First-principles data

formula & symmetry & system & theory & remark & result \\
\hline
cubic BP & - & substitutional molybdenum impurity at the boron site (Mo$_\text{B}$), defect charge -1, carrier-phonon scattering not included & r2SCAN + T-matrix and Boltzmann transport & this method missed its lab check on dopants that give free carriers & lattice contribution to the thermal conductivity at 300 K with 1 × 10¹⁷ defects per cm³ 465 W m-1 K-1; κ$_{lat}$(300 K) at a defect concentration of 1×10¹⁸ cm⁻³ 424 W m-1 K-1; k$_L$ (300 K, defect conc. 1e19 cm⁻³) 304 W m-1 K-1; lattice thermal conductivity at 300 K for a defect concentration of 1 × 10²⁰ cm⁻³ 135 W m-1 K-1; lattice thermal conductivity at 300 K for a defect concentration of 1 × 10²¹ cm⁻³ 41.6 W m-1 K-1 \\
MgO & Fm-3m & interstitial N & r2SCAN & the spin is unsure; a lower state may be missing; the guest may have taken a host atom's site & number of unpaired electrons in the -3 charge state 0.0 \\
monoclinic HfO$_2$ & P2$_1$/c, No. 14 & substitutional silicon impurity at the hafnium site next to a substitutional magnesium impurity at the hafnium site (Si$_\text{Hf}$–Mg$_\text{Hf}$), charge -2, atom: O with 1 Si at 1.64 Å, 1 Hf at 2.06 Å and 1 Mg at 2.08 Å, 1.6 Å from the defect & r2SCAN ΔSCF & such values missed their lab check & ΔE$_B$(O 1s) relative to the same site in the perfect lattice 0.20 eV; O 1s XPS chemical shift vs. the mean of all oxygen sites in the defect-free crystal -0.05 eV; initial-state contribution to the O 1s core-level shift relative to the same site in the perfect crystal -0.38 eV; screening contribution to the O 1s binding-energy shift with respect to the corresponding site in the pristine crystal 0.58 eV \\
bare Ru(0001) & - & loss peak (mostly the umbrella of CH3 bonded to N) in the infrared difference spectrum (after less before, reacting groups only, field normal to the surface, 20 cm-1 line width) of the step NMe2* + H* → HNMe2 (earlier: HNMe2 dissociates at a bond to H), 1.0 nm² cell & r2SCAN+rVV10 & such values missed their lab check in r2SCAN+rVV10; the product may have lower forms & harmonic frequency 1449 cm^-1 \\
orthorhombic Hf$_{0.5}$Zr$_{0.5}$O$_2$(100) film on an amorphous SiO$_2$ substrate & - & Si atom (bonded to 3 O at 1.60 to 1.64 Å and 1 Si at 2.42 Å; 1.3 Å from the defect's centre; 3.5 Å into the amorphous SiO2 from the interface) at an O vacancy (charge 0; 3.3 Å into the amorphous SiO2 from the interface) in a stack & r2SCAN ΔSCF on HSE06 geometries & atoms' shifts narrowly missed their lab check; one small model of the interface; the alloy is an ordered stand-in; the frozen core made Si's shifts 12% too large in test molecules & ΔE$_B$(Si 2p) relative to the same atom in the defect-free system -0.62 eV \\
Li–Ba pair (neutral atoms, isolated) & - & lowest state found, E(AB) − E(A) − E(B) & scalar-relativistic ωB97M-V & not checked against measurements & interatomic potential at 1.4 Å 12.65 eV; interatomic potential at 1.5 Å 9.165 eV; interatomic potential at 1.6 Å 6.730 eV; interatomic potential at 1.8 Å 3.889 eV; interatomic potential at 2 Å 2.547 eV; interatomic potential at 2.2 Å 1.727 eV \\
NH$_2$/H-terminated AlN(10$\bar{1}$0) (one NH$_2$ on each surface Al, one H on each surface N) & - & band of the N-C stretch of CH3 bonded to N (the 3rd highest in wavenumber of 3 such; 2 modes per cell) at the reacting site after the step N-H* + Hf(NEtMe)4 → N-Hf(NEtMe)3* + HNEtMe, 0.9 nm² supercell & PBEsol & not checked against measurements; the product may have lower forms; rough, from few k-points & IR intensity per cell summed over both in-plane directions 240 km/mol \\
the reaction NH3* → NH2* + H* on Si-terminated hexagonal MoSi2(10-11) & - & - & optB88-vdW//rev-vdW-DF2 & not checked against measurements & surface reaction energy ΔE, each adsorbate in its own cell -0.79 eV \\
gas-phase dissociative ionization e⁻ + Zn(NMe2) → Zn⁺ + NMe2 + 2 e⁻ & - & - & PBE0-D3(BJ)//ωB97X-D3(BJ) & not checked against measurements & thermodynamic threshold (T = 0 K) 9.66 eV \\
amorphous In-Ga-Zn oxide (In:Ga:Zn = 2:1:1) & - & In atom (bonded to 6 O; 2.56 Å from the defect) at interstitial H (charge +1; as a hydroxyl; nearest metals Ga at 2.4 Å, In at 2.5 Å, Zn at 2.6 Å, In at 2.6 Å and Zn at 3.0 Å) & HSE06 on r2SCAN geometries & such values missed their lab check, which had only other elements; a learned potential made the glass; the sign means little, as η is near 1 & quadrupole coupling constant C_Q of ¹¹⁵In 188 MHz \\
the reaction CHCHCHCHC* → CHCCHCHC* + H* on W(110) & - & - & harmonic transition-state theory on r2SCAN+rVV10//rev-vdW-DF2 & the same calculation in rev-vdW-DF2 missed its lab check on barriers & decadic logarithm of the forward rate coefficient in s⁻¹ at 200 °C 11.1; decadic logarithm of the forward rate coefficient in s⁻¹ at 300 °C 11.4; decadic logarithm of the forward rate coefficient in s⁻¹ at 400 °C 11.6; log10 of the reverse rate coefficient in s⁻¹ per surface site at 300 °C, for unit coverages of the reacting species 1.7 \\
Rh_4 cluster on monolayer MoTe$_2$ & - & unreacted on the surface & r2SCAN+rVV10 & this method missed its lab check; the flat form isn't level & energy of the heaped or upright form less the flat-lying form -0.02 eV \\